DFT results

[r²SCAN] monolayer of MoS2 with S replaced by F at 1.4 per nm², recoil ejection of MoF from the surface, outward-normal kick to the whole MoF group incl. shared ligands, 5 Mo-S and 2 F-Mo bonds to the surface, Mo 1.58 Å below the highest atom, 1.40 nm² cell, 0 K: average net atomic charge (Bader) per S atom bonded to it before the recoil is applied = -0.56 e